Task: estimate the DFT-r2SCAN result for one added water molecule (whole or as two hydroxyls) in amorphous In-Zn oxide (In:Zn = 1:2) (at a site beside a void where it rests at charge 0 as two hydroxyls, with O bonded to Zn at 1.99 Å, Zn at 2.14 Å, In at 2.27 Å, and O bonded to Zn at 2.09 Å, In at 2.17 Å, Fermi level at the conduction band minimum, against water vapour) (remark: a learned potential made the glass; not checked against measurements, and a related check on crystals missed; without dispersion; one site in one model).
Answer: E_form, charge state 0 -1.70 eV

Task: estimate the ωB97M(2)//PBE0-D3(BJ) result for the gas-phase reaction Mg(iPr)2 → Mg(iPr) + iPr (remark: not checked against measurements).
Answer: enthalpy of bond dissociation at 298 K 206.6 kJ/mol

Q: What does PBE0-D3(BJ)//ωB97X-D3(BJ) give for the gas-phase dissociative ionization e⁻ + SbH2F → SbH2 + F⁺ + 2 e⁻ (remark: not checked against measurements)?
A: The 0 K thermochemical threshold energy is 21.62 eV.

Q: What does ωB97M-V/SMD//B3LYP-D4 give for the Ge wet-etch step modeled by Ge-Ge cleavage of the GeH2(GeH3)-GeH3 cluster with NH3 in water (with 3 extra water molecules treated explicitly, 1 mol L⁻¹ etchant, direct pathway involving no adduct) (remark: this method missed its lab check; the change with temperature is unreliable; ωB97M-V's barriers for Ge and SiGe are far above those from measured etch rates)?
A: The maximum Gibbs energy rise from the reactants or any minimum to a later transition state at 80 °C is 164.4 kJ/mol and the log10 of the Eyring rate constant per bond (s⁻¹) at 80 °C and 1 M etchant is -11.5.

Task: estimate the HSE06 ΔSCF on r²SCAN+rVV10 geometries result for a surface Si atom (bonded to 3 N, and to O of the adsorbate; 1.4 Å below the adsorbate-free surface's top heavy atom) beside reacted atomic O (turned into H2NO (with NH2 from the slab, on Si)) on β-Si3N4 (0001) with surface densities of 6.0 nm⁻² for NH2 and 6.0 nm⁻² for NH (adsorbate coverage of 0.67 per nm²) (remark: its lab check passed, but had no case like this; other products may be lower).
Answer: Si 2p3/2 core-electron binding energy (CEBE) from the adsorbate-free substrate's vacuum level on a scale anchored to one measured line 105.07 eV and Si 2p3/2 BE shift from the substrate signal 0.40 eV

Q: What does r²SCAN+rVV10 give for orthorhombic antipolar ZrO2 (space group No. 61, Pbca) containing tin on 3.12% of its cation sites (zero stress, one Zr31SnO64 special quasirandom structure (SQS)) (remark: not checked against measurements)?
A: The total energy difference with respect to the polar Pca2_1 polymorph is -13.2 meV per formula unit.

Task: estimate the scalar-relativistic MP2 result for a two-atom system of uncharged Li and Y in free space (head-on approach along the lowest potential curve found, at the stated c.m. energy) (remark: not checked against measurements).
Answer: minimum internuclear distance at a collision energy of 1 eV 2.079 Å, minimum internuclear distance at a collision energy of 30 eV 1.027 Å, minimum internuclear distance at a collision energy of 100 eV 0.725 Å, minimum internuclear distance at a collision energy of 300 eV 0.501 Å, minimum internuclear distance at a collision energy of 1000 eV 0.3069 Å and minimum internuclear distance at a collision energy of 3000 eV 0.1764 Å

Q: What does rev-vdW-DF2 give for an adlayer of TiCp on Al-terminated Al3Ti(110) (periodic surface cell of 1.87 square nanometres) (remark: not checked against measurements; at best metastable in rev-vdW-DF2; a forced packing, past saturation)?
A: The integral formation energy per adsorbate at 4.8 nm⁻², Ti(s)/CH4(g)/H2(g) references is 5.02 eV.

Task: estimate the r²SCAN+rVV10 result for the reaction P=O + HF → P(F)-OH of one molecule with one P=O bond in Si28B6P4O75 glass (a borophosphosilicate with Si, B and P in the atomic proportions 14:3:2) (lowest value found among bonds of this type) (remark: barely checked against measurements; the glass is a bond-switching model; probably about 0.2 eV too low, to judge by coupled cluster on molecules).
Answer: ETS (vs. free gas + empty glass) -0.03 eV

Q: What does r²SCAN ΔSCF give for Si at the Al position in wurtzite AlN (charge +1, atom: Al with 4 N at 1.87 to 1.95 Å, 3.1 Å from the defect) (remark: such values missed their lab check, which had only other elements)?
A: The Al 2p binding energy shift with respect to the pristine bulk is 0.63 eV, the initial-state Al 2p binding-energy shift with respect to the pristine crystal is 0.64 eV and the core-hole screening component of the aluminum 2p XPS chemical shift vs. the defect-free crystal is -0.01 eV.

Q: What does HSE06-D3(BJ)//r²SCAN+rVV10 give for the reaction Cl* + H* → HCl(g) (recombinative desorption) at the two atoms of the upper terrace's last dimer (Si-Cl and Si-H) on stepped Si(001)-(2×1) (rebonded SB steps, otherwise clean) (4.73 nm² simulation cell) (remark: r2SCAN+rVV10 missed its lab check on barriers; a lower path may exist; no saddle was found; other bonds change too; the steps were kept buckled, though a level form with spins is lower in some methods)?
A: The activation energy Ea is 2.78 eV and the overall kinetic barrier for reaction and desorption (largest cumulative climb between any state and a later one) is 2.78 eV.

Task: estimate the ωB97M-V/SMD//B3LYP-D4 result for GeH3-H in aqueous solution (starting structure, before any attack on the bond at the dash).
Answer: Ge-H Wiberg bond order (bond to the leaving group) 0.97, IAO charge on the central Ge atom 0.40 e, intrinsic atomic orbital (IAO) charge of the departing hydrogen -0.10 e, highest occupied molecular orbital (HOMO) energy -11.562 eV and E(LUMO) (may correspond to a diffuse state) 1.465 eV

Task: estimate the PBEsol ΔSCF on r²SCAN geometries result for Rh at the Hf position in baddeleyite-type HfO2 (charge -3, atom: O with 2 Hf at 2.01 to 2.10 Å and 1 Rh at 2.10 Å, 2.1 Å from the defect) (remark: such values missed their lab check).
Answer: O 1s core-level shift relative to the same site in the perfect crystal -0.81 eV and O 1s BE shift referenced to the mean over O sites in the pristine host -1.04 eV

Task: estimate the HSE06 on r²SCAN geometries result for an O atom (bonded to 1 In, 1 Ga and 1 Zn; 1.95 Å from the defect) at an O vacancy holding two H (charge +2; as one H on metal and a hydroxyl; the missing O was bonded to 3 In and 1 Zn; nearest metals In at 1.8 Å, Zn at 2.0 Å, In at 2.4 Å, In at 2.6 Å and Ga at 3.5 Å) in glassy InGaZnO4 (remark: such values missed their lab check; a learned potential made the glass; includes a lasting rearrangement of the glass).
Answer: ¹⁷O quadrupole coupling C_Q (eQV_zz/h) 3.17 MHz

Q: What does r²SCAN ΔSCF on r²SCAN+rVV10 geometries give for a surface Ru atom (bonded to H, O and 9 Ru; 1.1 Å below the adsorbate-free surface's top heavy atom; one of 2 alike) beside reacted BH3 (split into BH2 (on O and Ru) and H (on Ru)) on (2×2)-O/Ru(0001) (0.25 ML, hcp hollow) (adsorbate coverage of 0.99 per nm²) (remark: its lab check passed, but had no case like this; other products may be lower)?
A: The Ru 3d5/2 BE (vs. EF, one-point calibration to experiment) is 279.97 eV, the Ru 3d5/2 BE shift from the substrate signal is -0.02 eV, the Ru 3d5/2 CLS in the initial-state approximation, relative to the substrate peak is 0.08 eV and the relaxation contribution to the Ru 3d5/2 chemical shift with respect to the substrate peak is -0.10 eV.

Task: estimate the rev-vdW-DF2 result for an adlayer of acac on Sc/Si-terminated ScSi(010) (axes c < a < b) (1.6 nm² cell, acac: acetylacetonate).
Answer: surface work function at 0.6 adsorbates/nm² 3.10 eV, average net Bader charge on each adsorbate at 0.6 nm^-2 -1.31 e, surface work function at 2.5 adsorbates/nm² 2.79 eV, average net Bader charge on each adsorbate at 2.5 nm^-2 -0.93 e, surface work function at 3.1 adsorbates/nm² 2.60 eV and average net Bader charge on each adsorbate at 3.1 nm^-2 -0.86 e

Q: What does transition-state theory on RPBE//r²SCAN+rVV10 give for the reaction H2(g) + Cl* → H* + HCl(g) (exchange with a surface group; the two bonds swap partners) at a surface Si atom on Cl-terminated Si(001)-(2×1) with one subsurface P atom directly below the reaction site (2.36 nm² simulation cell) (remark: not checked against measurements)?
A: The log10(rate/s⁻¹) per free site from the gas at 1 Torr, 400 °C is -13.5, the log10(rate/s⁻¹) per free site from the gas at 1 Torr, 600 °C is -9.4, the log10(rate/s⁻¹) per free site from the gas at 1 Torr, 800 °C is -6.8 and the log10(rate/s⁻¹) per free site from the gas at 1 Torr, 1000 °C is -5.1.

Q: What does r²SCAN+rVV10 give for the reaction C5H5* → C5H4* + H* (ligand's decomposition on a metal; following CpH → C5H5* + H) on bare Rh(111) facet (0.99 nm² simulation cell) (remark: r2SCAN+rVV10's magnetism here may be an artefact)?
A: The ZPE contribution to the activation energy is -0.18 eV and the ΔE_ZPE of the reaction is -0.17 eV.

Task: estimate the r²SCAN molecular dynamics result for one impact of a neutral 25 eV Ar atom on Cu(111) without adsorbates (θi = 0° from the normal, aim point 0.1 Å off the topmost Cu, impact parameter b = 0.10 Å (top Cu) and 1.36 Å (Cu, 2.1 Å deep), T_slab = 0 K) (remark: one trajectory, not a mean).
Answer: final kinetic energy of the remaining atoms after 183 fs 5.22 eV, ΔE_pot(t_end = 183 fs) 10.86 eV and E_diss (damping into the surrounding solid, end of the 183 fs run) 5.45 eV

Task: estimate the harmonic transition-state theory on optB88-vdW//rev-vdW-DF2 result for CH3NH* → CH2NH* + H* on the Si-terminated (10-11) surface of hexagonal MoSi2 (remark: the same calculation in rev-vdW-DF2 missed its lab check on barriers).
Answer: log10 kf(200 °C) in s⁻¹ -1.3, log10 kf(300 °C) in s⁻¹ 1.2, log10 kf(400 °C) in s⁻¹ 2.9 and log10(k_rev/s⁻¹) at 300 °C, per site at unit coverages 2.5

Q: What does ωB97M-V/SMD//B3LYP-D4 with 12 explicit outer waters give for [MoO2(OH)2(H2O)](aq) + C2H2O4(aq) = [MoO2(C2O4)(H2O)2](aq) + H2O (ligand, in any protonation state: oxalate) (remark: not checked against measurements, and ωB97M-V/SMD's mean absolute error on binding constants is 1.8 log units)?
A: The log Keq at 25 °C is 5.1 and the ΔrG° at 25 °C is -28.9 kJ/mol.

Q: What does detailed balance with unit sticking on r²SCAN+rVV10//rev-vdW-DF2 give for ring-closed CH(CH2CH3)CH2CH2CH2CH2 adsorbed on the silicon-terminated (111) face of NiSi2 (remark: the same calculation in rev-vdW-DF2 missed its lab check on binding energies)?
A: The log10 of the thermal desorption rate constant k_des in s⁻¹ at 200 °C is 11.5, the log10 of the thermal desorption rate constant k_des in s⁻¹ at 300 °C is 12.3 and the log10 of the thermal desorption rate constant k_des in s⁻¹ at 400 °C is 12.9.

Task: estimate the r²SCAN on r²SCAN+rVV10 geometries result for a C atom (in C2H6Ga; bonded to 3 H and Ga; one of 2 alike) of the adsorbed product of the step GaMe3 → GaMe2* + Me* on bare Ir(111) (coverage 0.98 per nm²) (remark: the product may have lower forms).
Answer: Bader charge on C in the ground state -0.41 e, q_Bader(C) with the core hole (hole charge included) -1.22 e and Bader electrons gained by the adsorbate upon core-hole creation (overestimates the charge transfer) 0.55

Q: What does DFT-HSE06 give for Y on Ge's site in rutile GeO2 in P42/mnm (in its lowest form at each charge) (remark: the supercell may bias an open shell's anisotropy; not checked against measurements)?
A: The (+1/0) charge transition level above the VBM at -1.5% hydrostatic volume change is 0.094 eV, the (+1/0) charge transition level above the VBM at +1.5% hydrostatic volume change is 0.128 eV, the ε(+1/0) − E_VBM at -2% biaxial (001) strain is 0.098 eV, the ε(+1/0) − E_VBM at +2% biaxial (001) strain is 0.141 eV, the defect level E(+1/0) − Ev, uniaxially stressed along [100] to -1% strain is 0.115 eV and the defect level E(+1/0) − Ev, uniaxially stressed along [100] to +1% strain is 0.120 eV.